Sc4RuAg3 in P4/mmm, tetragonal, neutral Sc vacancy (V_Sc) (13-fold site), cell size N_atoms = 32 by r²SCAN+SOC → DOS near EF (about ±0.4 eV) 0.757 states/eV per atom
ZrPd4Al3 in R-3m, Ta substituting for Zr, 1 in 4 by HISS → DOS near EF (about ±0.4 eV) 0.351 states/eV per atom
VPt3S8 in P-3m1 by hybrid DFT (HSE06) → DOS near EF (about ±0.4 eV) 0.089 states/eV per atom, spin polarization ratio near the Fermi energy 42.68 %, maximum site-projected spin moment 1.205 μ_B
Ni6AgS8 in R-3, rhombohedral, neutral S vacancy (V_S) (next to 1 Ag and 3 Ni), cell size N_atoms = 30 by hybrid DFT (HSE06) → DOS near EF (about ±0.4 eV) 0.302 states/eV per atom
CaMgY2O8 in Cm, monoclinic by LAK (remark: doubtful: the average over energy may be far from the value at the Fermi level itself, and can even change the other way) → DOS near EF (about ±0.4 eV) 0.802 states/eV per atom
Ir2PdSi2 in P4/mbm, tetragonal, neutral Pd vacancy (V_Pd), cell size N_atoms = 40 by hybrid DFT (HSE06) → DOS near EF (about ±0.4 eV) 0.247 states/eV per atom
Ta7Ir in Pm-3 by r²SCAN+SOC → DOS near EF (about ±0.4 eV) 0.814 states/eV per atom
TaNbNi in Fmmm, orthorhombic, neutral Ta vacancy (V_Ta), cell size N_atoms = 36 by hybrid DFT (HSE06) → DOS near EF (about ±0.4 eV) 0.723 states/eV per atom
L10 VRh, W-for-vanadium substitution (W_V), site fraction 1/16 by DFT (PBEsol) → DOS near EF (about ±0.4 eV) 1.044 states/eV per atom
Y2TiNbGe2 in P-4m2, tetragonal, neutral Nb-on-Y antisite defect (Nb_Y), cell size N_atoms = 24 by DFT (PBEsol) → DOS near EF (about ±0.4 eV) 0.836 states/eV per atom
RuAgO3 in Pmmm, orthorhombic, neutral H at an interstitial site (H_i), cell size N_atoms = 30 by DFT (PBEsol) → DOS near EF (about ±0.4 eV) 0.547 states/eV per atom
TaGe2 in P3212, trigonal, Ga-for-Ge substitution (Ga_Ge), site fraction 1/18 by BLYP → DOS near EF (about ±0.4 eV) 0.318 states/eV per atom